First-principles data

1. VP2 (C2/m, no. 12): DFT (r2SCAN) density 4.58 g/cm³, energy relative to the most stable decomposition products 0 meV per atom, cohesive energy (E_coh) 4.47 eV atom⁻¹, DOS at the Fermi level 0.11 per eV per atom [expt.: density = 4.557 g/cm³ (X-ray)]
2. KSrFe4As4 (P4/mmm, no. 123): DFT (r2SCAN) density 5.19 g/cm³, energy relative to the most stable decomposition products 22 meV per atom, cohesive energy (E_coh) 3.78 eV atom⁻¹, DOS at the Fermi level 0.57 per eV per atom
3. Bi2In4S9 (P2_1/m, no. 11): r²SCAN+rVV10 density 5.50 g/cm³, energy relative to the most stable decomposition products 4 meV per atom, cohesive energy (E_coh) 3.56 eV atom⁻¹
4. Ba2Hf3O8 (C2/m): DFT (r2SCAN) density 7.31 g/cm³, energy relative to the most stable decomposition products 104 meV per atom, cohesive energy (E_coh) 7.11 eV atom⁻¹
5. Cu16Hg7SnGe8S32 (Cm): r²SCANh density 5.38 g/cm³, energy relative to the most stable decomposition products 14 meV per atom
6. Cs2Ag2ZrTe4 (C222, no. 21): r²SCAN+rVV10 density 5.52 g/cm³, energy relative to the most stable decomposition products -42 meV per atom, cohesive energy (E_coh) 3.59 eV atom⁻¹
7. Ca2Hg7 (P-3m1, no. 164): DFT (r2SCAN) density 11.20 g/cm³, energy relative to the most stable decomposition products 26 meV per atom, cohesive energy (E_coh) 1.18 eV atom⁻¹, DOS at the Fermi level 0.30 per eV per atom
8. Sc3Ni2 (P-1, no. 2): DFT (r2SCAN) density 4.65 g/cm³, energy relative to the most stable decomposition products 35 meV per atom, cohesive energy (E_coh) 4.63 eV atom⁻¹, DOS at the Fermi level 1.10 per eV per atom